Calculated properties

PBEsol predicts that trigonal SiGe (P-3m1, trigonal) has a cell volume per atom of 21.2 Å^3/atom.

r²SCAN gives tetragonal Ba2TiSnO6 (P4/mmm, tetragonal) (+3% biaxial strain in the (001) plane, other dimensions held) an E(ε) − E(0) of 26.13 meV atom⁻¹ and a mean in-plane stress (negative in compression) of 10.03 GPa.